formula & case & functional & E(ε) − E(0) [meV/atom] & τ_shear [GPa] \\
\hline
wolframite indium tantalate & shear strain of +6.75% between the [100] and [010] directions & r2SCAN & 12.95 & 5.047 \\